BiSb3Te6, neutral Te vacancy (V_Te) (site 1 of 6) in a sheet, 20-atom supercell, referenced to the pure elements
functional: PET-OMat-S+D3(BJ) (machine-learned potential)
formation energy E_f: 1.3 eV

monoclinic Al5GaSb6 in Pm, No. 6, neutral Ga antisite on the Al site (Ga_Al) (site 3 of 5), 24-atom supercell, referenced to the pure elements
functional: DFT-PBEsol
formation energy E_f: 0.0 eV

CuRh2Se4 in I41/amd, neutral Se interstitial, 28-atom cell, from the pure elements
functional: PET-OMat-S (machine-learned potential)
formation energy E_f: 1.9 eV

monoclinic SnGe9 in Cm, No. 8, neutral Ge vacancy (V_Ge) (site 3 of 9), supercell of 30 atoms, under tin-rich conditions
functional: DFT-r2SCAN
remark: doubtful: it includes the strain energy of another functional's geometry
formation energy E_f: 1.3 eV